Calculated properties

r2SCAN+rVV10 predicts that the reaction O-H* + BEt3 → O-BEt2* + C2H6 (first ligand exchange) on (101) surface of α-cristobalite SiO2 with 4.9 Q³ silanols per nm² (1.63 nm² cell) has a zero-point correction to the barrier height measured from the adsorbed reactants of -0.08 eV, a vibrational zero-point contribution to the saddle-point energy relative to the reactants at infinite separation of -0.06 eV, a zero-point energy correction to the adsorption energy before reaction of 0.02 eV and a ZPE correction to the reaction energy from separated reactants to separated products of -0.01 eV.